First-principles data

HexSH adsorbed on amorphous Si2N2O with 1.7 NH2, 3.4 OH and 3.4 NH per nm², undissociated, 0.85 molecules/nm² by r2SCAN+rVV10 (remark: one small patch, and a learned potential made the glass; the surface is metastable, as it has a lower form) -> deformation energy of the surface 0.12 eV, deformation energy of the adsorbate 0.04 eV, interaction energy of the deformed adsorbate and surface -0.92 eV, nonlocal dispersion term of the adsorption energy -0.45 eV
AsH3 adsorbed on W(110), with half a layer of O in threefold hollows (2×1), coverage 0.88 per nm², intact by r2SCAN+rVV10 (remark: at best metastable, as a reacted form is lower in r2SCAN+rVV10) -> deformation energy of the surface 0.21 eV, deformation energy of the adsorbate 0.11 eV, interaction energy of the deformed adsorbate and surface -1.24 eV, nonlocal dispersion term of the adsorption energy -0.28 eV, zero-point energy change on adsorption 0.08 eV, highest harmonic wavenumber of the adsorbate 2259 cm-1
H2S adsorbed on Cu(100), with half a layer of Cl in fourfold hollows (c(2×2)), coverage 0.99 per nm², intact by r2SCAN+rVV10 -> deformation energy of the surface 0.00 eV, deformation energy of the adsorbate 0.00 eV, interaction energy of the deformed adsorbate and surface -0.17 eV, nonlocal dispersion term of the adsorption energy -0.11 eV, zero-point energy change on adsorption 0.02 eV, highest harmonic wavenumber of the adsorbate 2709 cm-1
Si(OEt)4 adsorbed on bare CoSi2(111), ending in a Si-Co-Si trilayer, coverage 0.91 per nm², intact by r2SCAN+rVV10 -> deformation energy of the surface 0.13 eV, deformation energy of the adsorbate 4.96 eV, interaction energy of the deformed adsorbate and surface -6.77 eV, nonlocal dispersion term of the adsorption energy -0.97 eV
CF₂(ads) on bare β-phase Ga₂O₃(010), undissociated, 0.73 molecules/nm² by r2SCAN+rVV10 (remark: the surface is metastable, as it has a lower form; at best metastable, as a reacted form is lower in r2SCAN+rVV10; a bond of the surface opens) -> deformation energy of the surface 2.72 eV, deformation energy of the adsorbate 0.17 eV, interaction energy of the deformed adsorbate and surface -5.56 eV, nonlocal dispersion term of the adsorption energy -0.15 eV, zero-point energy change on adsorption 0.12 eV, highest harmonic wavenumber of the adsorbate 1078 cm-1
AlMe2Cl on the (100) face of bare Ni, undissociated, 1.04 molecules/nm² by r2SCAN+rVV10 (remark: at best metastable, as a reacted form is lower in r2SCAN+rVV10) -> deformation energy of the surface 0.21 eV, deformation energy of the adsorbate 2.90 eV, interaction energy of the deformed adsorbate and surface -5.26 eV, nonlocal dispersion term of the adsorption energy -0.52 eV
SbCl₃ adsorbed on α-cristobalite SiO₂(101) with 4.9 × 10¹⁴ single silanols per cm², undissociated, 0.61 molecules/nm² by r2SCAN+rVV10 -> deformation energy of the surface 0.21 eV, deformation energy of the adsorbate 0.06 eV, interaction energy of the deformed adsorbate and surface -0.95 eV, nonlocal dispersion term of the adsorption energy -0.28 eV, zero-point energy change on adsorption 0.01 eV, highest harmonic wavenumber of the adsorbate 357 cm-1
AlCl₃ on InP(100)(2×2) terminated by P dimers carrying one H per dimer, undissociated, 0.72 molecules/nm² by r2SCAN+rVV10 -> deformation energy of the surface 0.28 eV, deformation energy of the adsorbate 0.69 eV, interaction energy of the deformed adsorbate and surface -2.80 eV, nonlocal dispersion term of the adsorption energy -0.34 eV, zero-point energy change on adsorption 0.01 eV, highest harmonic wavenumber of the adsorbate 561 cm-1
acetylacetone (enol) adsorbed on β-Si3N4(0001) with 6.0 NH2 and 6.0 NH per nm², undissociated, 0.67 molecules/nm² by r2SCAN+rVV10 (remark: at best metastable, as a reacted form is lower in r2SCAN+rVV10) -> deformation energy of the surface 0.04 eV, deformation energy of the adsorbate 0.01 eV, interaction energy of the deformed adsorbate and surface -0.59 eV, nonlocal dispersion term of the adsorption energy -0.31 eV
aniline adsorbed on θ-TaN(0001), with a full layer of NH in the places of the next N, undissociated, 1.12 molecules/nm² by r2SCAN+rVV10 (remark: an idealized termination) -> deformation energy of the surface 0.02 eV, deformation energy of the adsorbate 0.00 eV, interaction energy of the deformed adsorbate and surface -0.64 eV, nonlocal dispersion term of the adsorption energy -0.43 eV
Mo(NtBu)2(NMe2)2 adsorbed on 4H-SiC(0001), with one OH on each top Si atom, undissociated, 0.56 molecules/nm² by r2SCAN+rVV10 (remark: an idealized termination) -> deformation energy of the surface 0.24 eV, deformation energy of the adsorbate 0.29 eV, interaction energy of the deformed adsorbate and surface -1.41 eV, nonlocal dispersion term of the adsorption energy -0.77 eV
atomic nitrogen on the bare MgO(100) surface, adsorbate density 0.71 nm^-2 by r2SCAN+rVV10 -> deformation energy of the surface 0.72 eV, interaction energy of the deformed adsorbate and surface -1.65 eV, nonlocal dispersion term of the adsorption energy -0.09 eV, zero-point energy change on adsorption 0.08 eV, highest harmonic wavenumber of the adsorbate 887 cm-1
CoCp2 adsorbed on Ir(111), with a quarter layer of O in fcc hollows (2×2), undissociated, 0.98 molecules/nm² by r2SCAN+rVV10 -> deformation energy of the surface 0.05 eV, deformation energy of the adsorbate 0.20 eV, interaction energy of the deformed adsorbate and surface -2.12 eV, nonlocal dispersion term of the adsorption energy -0.66 eV
ZrCp(NMe2)3 adsorbed on fluorinated monoclinic HfO2(-111), with 18.3 F per nm², undissociated, 0.76 molecules/nm² by r2SCAN+rVV10 (remark: partly dissociated, with a bond stretched by over 18%; the surface is metastable, as it has a lower form; a bond of the surface opens) -> deformation energy of the surface 1.97 eV, deformation energy of the adsorbate 1.27 eV, interaction energy of the deformed adsorbate and surface -5.15 eV, nonlocal dispersion term of the adsorption energy -0.67 eV
1,3-dimethylimidazol-2-ylidene adsorbed on Si0.5Ge0.5(100)-(2×1), with one H on each dimer atom, coverage 0.82 per nm², intact by r2SCAN+rVV10 (remark: one random arrangement of the alloy; at best metastable, as a reacted form is lower in r2SCAN+rVV10; a bond of the surface opens) -> deformation energy of the surface 2.70 eV, deformation energy of the adsorbate 0.14 eV, interaction energy of the deformed adsorbate and surface -3.59 eV, nonlocal dispersion term of the adsorption energy -0.42 eV
Si(OEt)4 adsorbed on bare rutile TiO2(110), coverage 0.87 per nm², intact by r2SCAN+rVV10 (remark: at best metastable, as a reacted form is lower in r2SCAN+rVV10) -> deformation energy of the surface 0.46 eV, deformation energy of the adsorbate 0.43 eV, interaction energy of the deformed adsorbate and surface -3.02 eV, nonlocal dispersion term of the adsorption energy -0.88 eV